First-principles data

With r2SCAN, we obtain for trigonal GaZnNi$_4$Hf$_2$ in #162 a volumetric mass density of 10.76 g/cm3, a mean distance to the closest neighbouring atom of 2.487 Å, a lattice parameter a of 6.997 Å and a unit-cell parameter c of 7.935 Å. With r2SCAN, we obtain for tetragonal Mg$_3$BeTe$_4$ in #115 a volumetric mass density of 4.000 g/cm3, a mean distance to the closest neighbouring atom of 2.687 Å, a lattice parameter a of 4.378 Å, a unit-cell parameter c of 12.83 Å and a mean Mg-site bond distance (CN = 4) of 2.774 Å. Calculations on monoclinic Al$_3$PSeS$_2$ in #8 with r2SCAN+rVV10 yield a volumetric mass density of 2.623 g/cm3, a mean distance to the closest neighbouring atom of 2.298 Å, a lattice parameter a of 6.358 Å, a cell length b of 9.899 Å, a unit-cell parameter c of 6.009 Å and a conventional unit-cell parameter β of 121.4 degrees. As measured, CS2 (Cmce) at ambient pressure has a density of 1.554 g/cm³. Calculations on CS2 in Pa-3 (at 2 GPa) with HSE06+D3 yield a volumetric mass density of 1.793 g/cm3, a mean distance to the closest neighbouring atom of 1.538 Å and a shortest C–X distance (X any atom) of 1.538 Å. With rVV10, we obtain for triclinic C$_6$H$_{14}$Cl$_2$N$_2$O$_2$Zn in #2 (pressurized to 6 GPa) a volumetric mass density of 2.082 g/cm3, a mean distance to the closest neighbouring atom of 1.217 Å, a minimum distance from Zn to its nearest neighbors of 2.023 Å, a maximum first-shell bond length around zinc of 2.226 Å and a change in cell volume of -19.98 %. With r2SCAN+D3(BJ), we obtain for Ca6SO2F6 in P-31m a volumetric mass density of 3.158 g/cm3, a mean distance to the closest neighbouring atom of 2.289 Å, a lattice parameter a of 6.434 Å, a unit-cell parameter c of 6.139 Å and a mean F-site bond distance (CN = 3) of 2.312 Å. Calculations on In$_4$GaAlSb$_6$ in Cm with r2SCAN yield a volumetric mass density of 5.373 g/cm3, a mean distance to the closest neighbouring atom of 2.759 Å, a lattice parameter a of 19.80 Å, a cell length b of 4.541 Å, a unit-cell parameter c of 9.083 Å and a conventional unit-cell parameter β of 103.3 degrees. With r2SCAN, we obtain for monoclinic MnBa$_2$B$_2$O$_6$ in #12 ((001)-layered antiferromagnetic order) a volumetric mass density of 5.216 g/cm3 and a mean distance to the closest neighbouring atom of 1.705 Å. With r2SCAN+rVV10, we obtain for rhombohedral GeSb in #160 a volumetric mass density of 5.518 g/cm3, a mean distance to the closest neighbouring atom of 2.553 Å, a lattice parameter a of 4.077 Å, a unit-cell parameter c of 24.39 Å and a mean Ge-site bond distance (CN = 4) of 2.604 Å. Calculations on rhombohedral BeHg$_2$PbTe$_4$ in #160 with HSE06 yield a volumetric mass density of 6.802 g/cm3, a mean distance to the closest neighbouring atom of 2.732 Å, a lattice parameter a of 4.469 Å, a unit-cell parameter c of 47.75 Å and a mean Be-site bond distance (CN = 4) of 2.602 Å. With r2SCAN, we obtain for orthorhombic Al$_2$ZnCu$_3$ in #71 a volumetric mass density of 6.751 g/cm3, a mean distance to the closest neighbouring atom of 2.539 Å, a lattice parameter a of 4.130 Å, a cell length b of 5.962 Å and a unit-cell parameter c of 12.39 Å. With r2SCAN, we obtain for monoclinic Ga$_3$Al$_3$Ag$_8$ in #6 (Pm-ordered, unlike-pair fraction 42%) a volumetric mass density of 8.141 g/cm3, a mean distance to the closest neighbouring atom of 2.777 Å, a lattice parameter a of 5.080 Å, a cell length b of 2.947 Å, a unit-cell parameter c of 15.79 Å and a conventional unit-cell parameter β of 95.81 degrees.